Calculated properties

Formula; Space group; Case; Theory; Calculated min. direct gap [eV]
Y2Se3; C2/c; on the lattice of Sc2Se3; HSE06 hybrid DFT; 1.553